formula & space group & theory & titanium 3d density of states at the Fermi energy per eV per titanium atom & nickel 3d density of states at the Fermi energy per eV per nickel atom & rhodium 4d density of states at the Fermi energy per eV per rhodium atom & antimony 5s density of states at the Fermi energy per eV per antimony atom & antimony 5p density of states at the Fermi energy per eV per antimony atom \\
\hline
rhombohedral Ti$_{2}$NiRhSb$_{2}$ & R3m & DFT-r2SCAN & 1.31 & 0.44 & 0.19 & 0.010 & 0.12 \\